Calculated properties

| Formula | Space group | Case | Functional | Result | expt. |
|---|---|---|---|---|---|
| S16W7Zr | R3m, #160 | - | HSE06+D3 | crystal density 7.69 g/cm³; energy relative to competing phases 88 meV/atom | - |
| Co4Ga3Ti | Im-3m, #229 | - | r2SCAN | crystal density 8.53 g/cm³; energy relative to competing phases 51 meV/atom; cohesive energy of the solid 4.31 eV atom⁻¹; DOS at EF 0.43 per eV per atom | - |
| BaP2Sn2 | R-3m, #166 | - | r2SCAN+rVV10 | crystal density 5.30 g/cm³; energy relative to competing phases 6 meV/atom; cohesive energy of the solid 3.86 eV atom⁻¹; DOS at EF 0.01 per eV per atom | - |
| K3GaO3 | C2/m | - | r2SCAN | crystal density 3.15 g/cm³; energy relative to competing phases -34 meV/atom; cohesive energy of the solid 3.75 eV atom⁻¹ | - |
| CFe3Zn | R-3m, #166 | - | r2SCAN | crystal density 7.18 g/cm³; energy relative to competing phases 97 meV/atom; cohesive energy of the solid 4.53 eV atom⁻¹; DOS at EF 0.34 per eV per atom | - |
| ordered Mg0.75Zn0.25Se | P-43m, #215 | - | r2SCAN+rVV10 | crystal density 3.76 g/cm³; energy relative to competing phases 27 meV/atom; cohesive energy of the solid 3.52 eV atom⁻¹ | - |
| C31SZr32 | Pm-3m, #221 | spin-unpolarized | r2SCAN | crystal density 6.52 g/cm³; cohesive energy of the solid 7.60 eV atom⁻¹; DOS at EF 0.147 per eV per atom | - |
| Ba3Pt4As4 | Immm | - | r2SCAN | crystal density 9.42 g/cm³; energy relative to competing phases 56 meV/atom; cohesive energy of the solid 4.66 eV atom⁻¹; DOS at EF 0.36 per eV per atom | - |
| Ba2SiO4 | Pnma | - | r2SCAN | crystal density 4.65 g/cm³; energy relative to competing phases 104 meV/atom; cohesive energy of the solid 6.03 eV atom⁻¹ | density 5.4 g/cm³ |
| KSr7Mg16O24 | Cm | - | PBE0 | crystal density 4.02 g/cm³; energy relative to competing phases 97 meV/atom | - |
| BK3P2 | C2/c, #15 | - | r2SCAN+rVV10 | crystal density 1.86 g/cm³; energy relative to competing phases -90 meV/atom; cohesive energy of the solid 3.24 eV atom⁻¹ | BK3P2 (monoclinic): density 1.802 g/cm³ (single crystal, X-ray density) |
| Pd4Ag7Au | P-1 | - | r2SCAN+rVV10 | crystal density 11.83 g/cm³; energy relative to competing phases 9 meV/atom; cohesive energy of the solid 3.73 eV atom⁻¹; DOS at EF 0.27 per eV per atom | - |
| NbO32Si7Zr8 | I-4, #82 | - | r2SCAN | crystal density 5.26 g/cm³; energy relative to competing phases 86 meV/atom; cohesive energy of the solid 6.97 eV atom⁻¹ | - |
| GaGeTe | R-3m | - | r2SCAN+D4 | crystal density 5.30 g/cm³; energy relative to competing phases 363 meV/atom; DOS at EF 0.32 per eV per atom | density 5.46 g/cm³ (rhombohedral, calculated from lattice parameters, X-ray) |
| β-divanadium nitride | P-31m, #162 | - | r2SCAN | crystal density 6.21 g/cm³; energy relative to competing phases -119 meV/atom; cohesive energy of the solid 5.80 eV atom⁻¹; DOS at EF 0.51 per eV per atom | density 5.99 g/cm³ (specific gravity) |
| P2Sr | P21/c, #14 | - | r2SCAN | crystal density 3.38 g/cm³; energy relative to competing phases -1 meV/atom; cohesive energy of the solid 3.81 eV atom⁻¹ | - |
| SrSn2As2 | R-3m | - | r2SCAN+rVV10 | crystal density 5.73 g/cm³; energy relative to competing phases -30 meV/atom; cohesive energy of the solid 3.65 eV atom⁻¹; DOS at EF 0.02 per eV per atom | - |
| Bi4ThY3 | Cmmm, #65 | - | r2SCAN+rVV10 | crystal density 8.69 g/cm³; energy relative to competing phases 1 meV/atom; cohesive energy of the solid 4.73 eV atom⁻¹; DOS at EF 0.29 per eV per atom | - |
| OsTa2V | Fm-3m, #225 | - | r2SCAN | crystal density 15.95 g/cm³; energy relative to competing phases 9 meV/atom; cohesive energy of the solid 7.56 eV atom⁻¹; DOS at EF 0.45 per eV per atom | - |
| SnTe4U | P2/m, #10 | - | r2SCAN+rVV10 | crystal density 6.86 g/cm³; energy relative to competing phases 151 meV/atom; cohesive energy of the solid 3.73 eV atom⁻¹; DOS at EF 0.40 per eV per atom | - |
| FeMo16Ni31 | Fmm2, #42 | - | r2SCAN | crystal density 9.79 g/cm³; energy relative to competing phases 24 meV/atom; cohesive energy of the solid 5.01 eV atom⁻¹; DOS at EF 0.68 per eV per atom | - |
| IrMoTa2 | P42/mmc, #131 | - | r2SCAN | crystal density 16.43 g/cm³; energy relative to competing phases 101 meV/atom; cohesive energy of the solid 7.54 eV atom⁻¹; DOS at EF 0.94 per eV per atom | - |
| In3N2Y9 | P-3m1, #164 | - | r2SCAN | crystal density 5.71 g/cm³; energy relative to competing phases 41 meV/atom; cohesive energy of the solid 4.75 eV atom⁻¹; DOS at EF 0.63 per eV per atom | - |
| ScHf5N4 | C2/m | - | LDA | crystal density 12.42 g/cm³; energy relative to competing phases 58 meV/atom; DOS at EF 0.44 per eV per atom | - |